Simulation summary

Q: What does DFT-PBE give for 6H-SiC (space group P63mc) (+1.6% biaxial strain in the (0001) plane)?
A: The hole effective mass mh* harmonically averaged over directions is 0.504 m_0, the E_strained − E_unstrained is 8.580 meV atom⁻¹ and the average in-plane normal stress (+ tensile, − compressive) is 8.644 GPa.
Experiment gives unstrained SiC (6H, P63mc) a hole mass of 1 m_e (single overall value).

Q: What does GLLB-SC give for SrSi6N8 (space group No. 44) (remark: doubtful)?
A: The hole effective mass mh* harmonically averaged over directions is 2.020 m_0.

Task: estimate the DFT-r2SCAN result for CrMoO6 (space group No. 38).
Answer: hole effective mass mh* harmonically averaged over directions 1.457 m_0

Q: What does DFT-PBEsol give for Sc3In2N5 (space group R-3m) (+2% uniaxial strain along [0001], other dimensions held)?
A: The hole effective mass mh* harmonically averaged over directions is 0.407 m_0, the E_strained − E_unstrained is 5.327 meV atom⁻¹ and the uniaxial normal stress (compression negative) is 7.532 GPa.

Task: estimate the revPBE+D3(BJ) result for anti-Ruddlesden-Popper Sr4P2O (space group I4/mmm) (+3% biaxial strain in the (001) plane).
Answer: hole effective mass mh* harmonically averaged over directions 0.539 m_0

Task: estimate the DFT-PBE result for InSc2YN4 (space group No. 160).
Answer: hole effective mass mh* harmonically averaged over directions 0.422 m_0, polycrystalline shear modulus in the Voigt-Reuss-Hill approximation 107.7 GPa, E_Hill 268.6 GPa, c11 346.2 GPa and c12 102.4 GPa

Q: What does DFT (LDA) give for Mo4Se4TeS3 (space group No. 8) (+3% uniaxial deformation along [100])?
A: The hole effective mass mh* harmonically averaged over directions is 1.161 m_0.

Task: estimate the PW91 result for Ti2ZrBa3O9 (space group No. 25) (at 10 GPa) (remark: doubtful).
Answer: hole effective mass mh* harmonically averaged over directions 1.186 m_0